First-principles data

At the r²SCAN level, In-doped layered hexagonal GaN (8.33% of cation sites, layers held flat) (on a wurtzite-phase (0001) template at +3% epitaxial strain, single quasirandom Ga<sub>44</sub>In<sub>4</sub>N<sub>48</sub> supercell) (remark: not checked against measurements) shows an energy relative to the wurtzite film of 427.8 meV per formula unit. At the r2SCAN+rVV10 level, layered hexagonal GaN alloyed with Zn and Hf (16.7% and 16.7% of the cation sublattice, respectively), flat layers imposed (on a wurtzite-phase (0001) template at +2% epitaxial strain, single quasirandom Ga<sub>32</sub>Zn<sub>8</sub>Hf<sub>8</sub>N<sub>48</sub> supercell) (remark: not checked against measurements) shows an energy relative to the wurtzite film of 284.4 meV per formula unit. According to r²SCAN, layered hexagonal (held flat) AlN with Ca on 8.33% of the cation sites and Ti on 8.33% of the cation sites (clamped to the wurtzite phase's (0001) plane at +3% biaxial strain, one quasi-random Al40Ca4Ti4N48 cell) (remark: not checked against measurements) has an energy relative to the wurtzite film of 182.4 meV per formula unit. According to PBEsol, layered hexagonal GaN alloyed with Mg and Si (8.33% and 8.33% of the cation sublattice, respectively), flat layers imposed (on a wurtzite-phase (0001) template at 0% epitaxial strain, single quasirandom Ga<sub>40</sub>Mg<sub>4</sub>Si<sub>4</sub>N<sub>48</sub> supercell) (remark: not checked against measurements) has an energy relative to the wurtzite film of 515.6 meV per formula unit. At the LDA level, layered hexagonal (held flat) ZnO with Ca on 25% of the cation sites (clamped to the wurtzite phase's (0001) plane at +2% biaxial strain, one quasi-random Zn36Ca12O48 cell) (remark: not checked against measurements) shows an energy relative to the wurtzite film of 101.0 meV per formula unit. According to PBEsol, layered hexagonal GaN alloyed with Ca and Hf (16.7% and 16.7% of the cation sublattice, respectively), flat layers imposed (on a wurtzite-phase (0001) template at 0% epitaxial strain, single quasirandom Ga<sub>32</sub>Ca<sub>8</sub>Hf<sub>8</sub>N<sub>48</sub> supercell) (remark: not checked against measurements) has an energy relative to the wurtzite film of 311.6 meV per formula unit. At the HSE06 on r2SCAN+rVV10 geometries level, layered hexagonal (held flat) AlN with Mg on 8.33% of the cation sites and Si on 8.33% of the cation sites (clamped to the wurtzite phase's (0001) plane at 0% biaxial strain, one quasi-random Al40Mg4Si4N48 cell) (remark: not checked against measurements) shows an energy relative to the wurtzite film of 417.7 meV per formula unit. At the r2SCAN+rVV10 level, Y-doped layered hexagonal AlN (33.3% of cation sites, layers held flat) (on a wurtzite-phase (0001) template at -2% epitaxial strain, single quasirandom Al<sub>32</sub>Y<sub>16</sub>N<sub>48</sub> supercell) (remark: not checked against measurements) shows an energy relative to the wurtzite film of 442.0 meV per formula unit. According to PBEsol, layered hexagonal (held flat) ZnO with Cd on 8.33% of the cation sites (clamped to the wurtzite phase's (0001) plane at +3% biaxial strain, one quasi-random Zn44Cd4O48 cell) (remark: not checked against measurements) has an energy relative to the wurtzite film of 114.7 meV per formula unit. At the HSE06 on r2SCAN+rVV10 geometries level, layered hexagonal AlN alloyed with Zn and Zr (16.7% and 16.7% of the cation sublattice, respectively), flat layers imposed (on a wurtzite-phase (0001) template at +2% epitaxial strain, single quasirandom Al<sub>32</sub>Zn<sub>8</sub>Zr<sub>8</sub>N<sub>48</sub> supercell) (remark: not checked against measurements) shows an energy relative to the wurtzite film of 199.2 meV per formula unit. At the r2SCAN+rVV10 level, layered hexagonal AlN alloyed with Mg and Hf (16.7% and 16.7% of the cation sublattice, respectively), flat layers imposed (on a wurtzite-phase (0001) template at +3% epitaxial strain, single quasirandom Al<sub>32</sub>Mg<sub>8</sub>Hf<sub>8</sub>N<sub>48</sub> supercell) (remark: not checked against measurements) shows an energy relative to the wurtzite film of 83.3 meV per formula unit.